Computed values

Within TASK on r2SCAN geometries, InAlP2:Te (space group P-4m2) with Te substituting 1.56% of P, [Te_P] = 3.4×10²⁰ cm⁻³ (periodically doped ordered alloy, neutral impurities, r2SCAN cell parameters from before doping, excluding SOC) (remark: not checked against measurements) is found to have a Fermi level relative to the conduction band minimum in the rigid-band model of the undoped host with the same number of electrons of 0.064 eV and a rigid-band density of states at the Fermi level of the undoped host at the same electron concentration of 2.7e+21 per eV per cm³.
hexagonal ZnO (P63mc) with Bi substituting for 2.78% of the Zn atoms (1.2×10²¹ cm⁻³) (neutral dopants arranged periodically, fixed undoped r2SCAN cell, without spin-orbit interaction) was studied in TASK on r2SCAN geometries (remark: not checked against measurements), where its Fermi level relative to the conduction band minimum of the undoped host at the same electron concentration with a jellium background equals 1.150 eV.
Within LAK on r2SCAN geometries, ZnSe (F-43m) with Al on 6.25% of the Zn sites (1.4×10²¹ cm⁻³) (periodic array of neutral dopants, at the undoped r2SCAN lattice, no spin-orbit coupling) (remark: not checked against measurements) is found to have a Fermi level relative to the conduction band minimum in the rigid-band model of the undoped host with the same number of electrons of 1.238 eV and a rigid-band density of states at the Fermi level of the undoped host at the same electron concentration of 6.2e+21 per eV per cm³.
Within HSE06 on r2SCAN geometries, hexagonal ZnO (P63mc) with P substituting for 2.78% of the Zn atoms (1.2×10²¹ cm⁻³) (neutral dopants repeated periodically, r2SCAN lattice constants of the undoped host, site symmetry m (C_s), SOC neglected) (remark: not checked against measurements; another form is close in energy, and other methods may prefer it) is found to have an ε_F − ε_c of 1.012 eV.
Within LAK on r2SCAN geometries, ZnO:I (P6_3mc, N_I = 5.9×10²⁰ cm⁻³, substitutional on 1.39% of the O sublattice) (neutral dopants arranged periodically, fixed undoped r2SCAN cell, without spin-orbit interaction) (remark: not checked against measurements) is found to have an ε_F − ε_c of 0.832 eV.
Within r2SCAN on r2SCAN+rVV10 geometries, 2H-MoSe2 (P63/mmc) with a substitutional Cl_Se density of 6.7×10²⁰ cm⁻³ (2.08% of the Se sublattice) (bulk layered crystal, periodic neutral dopants, undoped r2SCAN+rVV10 lattice, site symmetry 3m, no SOC) (remark: not checked against measurements; another form is close in energy, and other methods may prefer it; the sampled k-points may miss some valleys) is found to have a Fermi level relative to the conduction band minimum of the undoped host at the same electron concentration with a jellium background of 0.133 eV.
Within LAK on r2SCAN geometries, Zn2SnO4 (P4122) with 6.25% of the Sn atoms replaced by Ta (7.7×10²⁰ cm⁻³) (neutral dopants arranged periodically, fixed undoped r2SCAN cell, without spin-orbit interaction) (remark: not checked against measurements) is found to have a Fermi level relative to the conduction band minimum of the undoped host at the same electron concentration with a jellium background of 0.947 eV.
Si-doped BAs (F-43m, 5.7×10²⁰ cm⁻³, 1.56% of B sites substituted) (neutral dopants arranged periodically, fixed undoped r2SCAN cell, without spin-orbit interaction) was studied in TASK on r2SCAN geometries (remark: not checked against measurements), where its ε_F − ε_c equals 0.198 eV.
BP (F-43m) with Sn on 1.56% of the B sites (6.7×10²⁰ cm⁻³) (periodic array of neutral dopants, at the undoped r2SCAN lattice, no spin-orbit coupling) was studied in LAK on r2SCAN geometries (remark: not checked against measurements), where its Fermi level relative to the conduction band minimum in the rigid-band model of the undoped host with the same number of electrons equals 0.188 eV and its rigid-band density of states at the Fermi level of the undoped host at the same electron concentration equals 5.4e+21 per eV per cm³.
Within LAK on r2SCAN geometries, ZnO (P63mc) with Lu on 1.39% of the Zn sites (5.9×10²⁰ cm⁻³) (periodic array of neutral dopants, at the undoped r2SCAN lattice, no spin-orbit coupling) (remark: not checked against measurements) is found to have a Fermi level relative to the conduction band minimum of the undoped host at the same electron concentration with a jellium background of 0.836 eV.
Within HSE06 on r2SCAN geometries, crystalline BAs (F-43m) containing 3.12 Se_As impurities per hundred As sites (1.1×10²¹ cm⁻³) (neutral dopants arranged periodically, fixed undoped r2SCAN cell, without spin-orbit interaction) (remark: not checked against measurements) is found to have an ε_F − ε_c of 0.289 eV.
1.4×10²¹ cm⁻³ Si-doped GaAlAs2 (P-4m2 host, Al-site dopant fraction 12.5%) (periodically doped ordered alloy, neutral impurities, r2SCAN cell parameters from before doping, excluding SOC) was studied in TASK on r2SCAN geometries (remark: not checked against measurements; the sampled k-points may miss some valleys), where its Fermi level relative to the conduction band minimum of the undoped host at the same electron concentration with a jellium background equals 0.587 eV.